{"compound": "InGaZnO4 with an amorphous structure", "system": "O atom (bonded to 2 In, 1 Ga and 1 Zn; 3.43 Å from the defect) at an O vacancy holding one H (charge +1; as H on metal; the missing O was bonded to 1 In, 1 Ga and 1 Zn; nearest metals Zn at 2.0 Å, Ga at 2.0 Å, In at 2.5 Å, Ga at 2.7 Å and Ga at 3.1 Å)", "method": "HSE06 on r2SCAN geometries", "remark": "such values missed their lab check; a learned potential made the glass; the sign means little, as η is near 1", "¹⁷O quadrupolar coupling constant C_Q [MHz]": 0.66}